Simulation summary

Crystal; Space group; System; Method; Result
Pt; Fm-3m; interstitial C at the 1/2⟨110⟩ 60° dislocation, Burgers vector 1/2⟨110⟩, line along ⟨110⟩, glide plane (111), one defect per 8.3 Å of line; DFT (PBEsol); "distance from C to its nearest atom (at the core) 1.93 Å; Löwdin charge of C (at the core) -0.58 e; distance of its best site from the core's centre 2.2 Å; excess Voronoi volume of its best site in the clean core 5.4 %"
indium phosphide InP; F-43m; C_In at the In core of the 90° Shockley partial dislocation, Burgers vector 1/6⟨112⟩, line along ⟨110⟩, glide plane (111), core structure: glide set, with the double-period reconstruction, one defect per 16.7 Å of line; r2SCAN meta-GGA; "distance from C to its nearest atom (at the core, charge +2) 1.81 Å; Löwdin charge of C (at the core, charge +2) -0.55 e; Hirshfeld moment of C (at the core, charge +2) 0.34 μB; distance of its best site from the core's centre (charge +2) 1.2 Å; excess Voronoi volume of its best site in the clean core (charge +2) 4.5 %"
aluminum nitride AlN; P63mc; interstitial C at the threading screw (c-type) dislocation, Burgers vector [0001], line along [0001], lowest core structure found, one defect per 10.0 Å of line; r2SCAN meta-GGA; "distance from C to its nearest atom (at the core, charge 0) 1.31 Å; Löwdin charge of C (at the core, charge 0) 0.06 e; distance of its best site from the core's centre (charge 0) 1.6 Å; excess Voronoi volume of its best site in the clean core (charge 0) 8.5 %"